{"compound": "orthorhombic WMoS₃Se", "space_group": "Imm2", "system": "neutral V_W defect, 24-atom supercell, elemental reference states", "method": "GGA-PBEsol", "remark": "doubtful: it includes the strain energy of another functional's geometry", "ΔEf [eV]": 5.23}
{"compound": "Hf2ZrVS8", "space_group": "P2/m", "method": "HISS", "largest atomic spin magnetic moment [μ_B]": 1.113}
{"compound": "tetragonal Co₉B₂Ge₄", "space_group": "I-42m", "system": "neutral Coᵢ defect, 30 atoms per supercell", "method": "HISS", "density of electronic states g(E) within roughly 0.4 eV on either side of the Fermi level [states/eV per atom]": 0.146, "spin polarization P close to the Fermi level [%]": 19.09, "net spin magnetic moment per cell [μ_B]": 21, "largest atomic spin magnetic moment [μ_B]": 1.672}
{"compound": "Ta2RuPt", "space_group": "C2/m", "system": "(001) surface, 14.5 Å film", "method": "GGA-PBEsol", "surface energy σ [J/m²]": 2.53}
{"compound": "orthorhombic LiS", "space_group": "Fmmm", "method": "vdW-DF3-opt1", "electron effective mass m* [mₑ]": 0.56}
{"compound": "tetragonal KHI₂", "space_group": "I4/mcm", "method": "vdW-DF-cx", "polycrystalline shear modulus in the Voigt-Reuss-Hill approximation [GPa]": 5.76, "Hill Young's modulus EH [GPa]": 14.86, "elastic tensor component C11 [GPa]": 25.27, "elastic tensor component C12 [GPa]": 12.51, "elastic tensor component C13 [GPa]": 6.34, "elastic tensor component C33 [GPa]": 13.50}
{"compound": "tetragonal NiSb₂O₆(100) surface", "space_group": "P4₂/mnm", "system": "film thickness 7.0 Å", "method": "PBEsol+DMFT", "largest paramagnetic-state d-shell local moment at long times [μ_B]": 1.888, "largest instantaneous d-shell moment m_inst [μ_B]": 1.921}
{"compound": "orthorhombic ordered HgSe₀.₆Te₀.₄(010) surface", "space_group": "Imm2", "system": "film thickness 11.1 Å", "method": "HSEsol", "calculated bandgap energy [eV]": 0.78}
{"compound": "monoclinic Au₃InSbBi", "space_group": "P2₁/m", "method": "AM05", "remark": "doubtful: it includes the strain energy of another functional's geometry", "formation energy per atom [eV atom⁻¹]": -0.01}
{"compound": "davemaoite (CaSiO₃)", "space_group": "Pm-3m", "system": "Mo_Si defect, 1/8 substitution", "method": "HSE06", "remark": "doubtful", "calculated largest energy gap near the Fermi level [eV]": 1.673}
{"compound": "TiCo3Al2", "space_group": "Cmmm", "system": "neutral Al vacancy (site 2 of 3), 36-atom cell", "method": "PBEsol+DMFT", "largest paramagnetic-state d-shell local moment at long times [μ_B]": 0.208, "largest instantaneous d-shell moment m_inst [μ_B]": 1.588}
{"compound": "rhombohedral ScHf₂Zr₄(11-20) surface", "space_group": "R-3m", "system": "film thickness 7.9 Å", "method": "HSE06", "calculated bandgap energy [eV]": 0.00}
{"compound": "HfPt2Cu", "space_group": "Pmmn", "system": "(100) surface, 9.1 Å film", "method": "GGA-PBEsol", "surface energy σ [J/m²]": 1.93}
{"compound": "trigonal Mo₃Co₂NiSi₃", "space_group": "P3m1", "method": "PET-OMat-S (machine-learned potential)", "remark": "without LO-TO splitting", "ω_max(Γ) [cm-1]": 354}
{"compound": "orthorhombic ordered Na₀.₈Li₀.₂I(100) surface", "space_group": "Immm", "system": "film thickness 4.4 Å", "method": "GGA-PBEsol", "EA [eV]": 2.26}
{"compound": "tetragonal NiCuZnAl(110) surface", "space_group": "P4mm", "system": "film thickness 4.1 Å", "method": "LDA", "calculated bandgap energy [eV]": 0.00}